Simulation summary

Within DFT-PBEsol, Ga substituting for Sn in Sr2SnO4 [Cmce] (1 in 4) is found to have a substitution energy of 1.5 eV.